Simulation summary

Task: estimate the r2SCAN+SOC result for rhombohedral CsF6Rh (space group R-3).
Answer: net moment 0.25 μB per atom